crystal  space group  method  bulk modulus K [GPa]
tetragonal Zr2RuPd intermetallic  No. 123  r2SCAN  168